crystal; symmetry; system; functional; remark; isotropic ¹⁷O hyperfine constant A_iso [MHz]; A_dip(¹⁷O) (A∥ = A_iso + 2A_dip) [MHz]; ¹⁷O quadrupolar coupling constant C_Q [MHz]; ∫(ρ↑ − ρ↓) dV over the atom's Voronoi cell [electrons]
β-Ga2O3; C2/m; Al–Fe complex (AlGa–FeGa), charge +1, spin 2, on the Ga site with 6 O at a mean 2.00 Å and the Ga site with 6 O at a mean 2.00 Å, about C1 symmetry, nucleus: O with 1 Fe at 1.89 Å and 3 Ga at 1.91 to 2.18 Å, 1.89 Å from the atom with the most spin; PBEsol on HSE06 geometries; the ground state is unsure; -3.44; 2.02; -3.41; 0.011
rock-salt MgO; -; N–Na complex (NO–NaMg), charge 0, spin 1, about C2v symmetry, nucleus: O with 5 Mg at 2.02 to 2.12 Å and 1 Na at 2.22 Å, 3.08 Å from the atom with the most spin, mean of 4 alike; PBEsol on HSE06 geometries; -; -0.96; -3.22; 1.00; 0.038